Simulation summary

rhombohedral ordered Hg₀.₂₅Zn₀.₇₅Te (R3m, rhombohedral), substitutional Sb on the Te site (site 4 of 4), 1 of 16 replaced by SG4 => ΔE_sub 1.3 eV
orthorhombic O₅TaV (Pmc2₁, orthorhombic), neutral vanadium-on-Ta antisite, cell size N_atoms = 28 by GW (G0W0@r2SCAN) => calculated widest gap in the density of states around E_F 2.870 eV, calculated E_LUMO − E_HOMO 2.870 eV
monoclinic NbO₆SnTa (Cm, monoclinic), neutral missing O atom (site 4 of 6), cell size N_atoms = 27 by DFT-HSE06 => calculated widest gap in the density of states around E_F 1.647 eV, calculated E_LUMO − E_HOMO 1.551 eV, total spin magnetic moment of the cell 2 Bohr magnetons, largest local spin magnetic moment μ_spin 1.001 Bohr magnetons
cubic InLiNbRh (F-43m, cubic) by DFT-r2SCAN => longitudinal wave speed c_L in a polycrystal 5.377 km s⁻¹, polycrystalline transverse sound velocity 2.887 km s⁻¹, elastic Debye temperature θ_D 383.2 K
orthorhombic Fe₂Mn₅Ni₃ (Cmmm, orthorhombic) by SevenNet-0 (machine-learned potential) (remark: without LO-TO splitting) => highest phonon wavenumber at q = 0 (without LO–TO splitting) 278 cm⁻¹
monoclinic Mn₃NaO₆ (C2/m, monoclinic) by r2SCAN+rVV10 => total magnetic moment per atom 0.8 μB/atom
Ir3Rh (P4/mmm), neutral Ir vacancy (next to 8 Ir and 4 Rh), 32-atom cell by r2SCAN+SOC => density of states N(E) averaged over approximately E_F ± 0.4 eV 1.002 states/eV per atom
monoclinic S₃SbSc (P2₁/m, monoclinic) by RS-DDH+SOC => calculated band gap 1.4 eV
tetragonal B₂Mg₂Rh₅V (P4/mbm, tetragonal), neutral Rh-on-vanadium antisite, cell size N_atoms = 40 by r2SCAN+D3(BJ)-ATM => density of states N(E) averaged over approximately E_F ± 0.4 eV 0.372 states/eV per atom, degree of spin polarisation around E_F 10.45 %, total spin magnetic moment of the cell 1.41 Bohr magnetons, largest local spin magnetic moment μ_spin 0.658 Bohr magnetons
triclinic Br₂Nb₆Pd₃S₁₆ (P1, triclinic), far configuration by rVV10 (remark: doubtful: the reference from which the result counts may be unsound) => binding energy E_b of the defect pair (negative for attraction) -0.222 eV
ScZnGaAl (Pmmm) by DFT-HSE06 => density of states N(E) averaged over approximately E_F ± 0.4 eV 0.254 states/eV per atom
hexagonal BaSi₂ (P6/mmm, hexagonal), substitutional Cu on the Si site, 1 of 24 replaced by DFT-r2SCAN (remark: doubtful: the cells may differ in a second way, such as a distortion that only some of them made, so their differences needn't come from the stated change) => ΔE_sub -1.0 eV
VTaC2 (C2/m), (100) surface, 6.5 Å film by DFT-HSE06 => density of states N(E) averaged over approximately E_F ± 0.2 eV 0.297 states/eV per atom
orthorhombic Cu₁₁LiPt₄ (Pmmm, orthorhombic), intermediate pair configuration by DFT-r2SCAN => minimum Li–Li separation 3.681 Å
trigonal MoTe₈V₂W (P3m1, trigonal), substitutional Ta on the Mo site, 1 of 4 replaced by TM (remark: doubtful: the moment doesn't fit the electron count, so bands are partly filled on this k-mesh) => total spin magnetic moment of the cell 7.249 Bohr magnetons, largest local spin magnetic moment μ_spin 0.989 Bohr magnetons
hexagonal Fe₃GeTe₂ (P6₃/mmc, hexagonal), two-dimensional crystal, 2-layer-thick film by r2SCAN+D3(BJ) => work function 4.6 eV
Mn10FeCoNi8 (I4/m) by EV93 => calculated band gap 0.0 eV
monoclinic IrMgP (P2₁/c, monoclinic), substitutional Pt on the Ir site, 25% Pt-doped by HSE12s => density of states N(E) averaged over approximately E_F ± 0.4 eV 0.187 states/eV per atom
Ba4AuAg2 (C2/m), (110) surface, 13.8 Å film by r2SCAN-L => work function 2.4 eV
monoclinic AgAl₂CuSe₈Zn₄ (Cm, monoclinic) by PET-OMat-S+D3(BJ) (machine-learned potential) => cell volume per atom 23 A^3/atom
monoclinic In₂Mg₅Sn₂ (001) (C2/m, monoclinic), thickness t = 6.2 Å by r2SCAN+SOC => work function 3.9 eV
orthorhombic Ba₂F₆Pb (Immm, orthorhombic) by DFT-r2SCAN => E_form -3.7 eV per atom
rhombohedral C₃Mo₂Zr₂ (R3m, rhombohedral) by PET-OMAD-S (machine-learned potential) (remark: without LO-TO splitting) => highest phonon wavenumber at q = 0 (without LO–TO splitting) 672 cm⁻¹
orthorhombic Ag₄CuIn (010) (Amm2, orthorhombic), thickness t = 4.4 Å by DFT-HSE06 => work function 4.2 eV